Formula, Symmetry, Method, Volume [Å³ per atom]
GaFeMnW, "P4̄3m, #215", MACE-MPA-0 (machine-learned potential), 13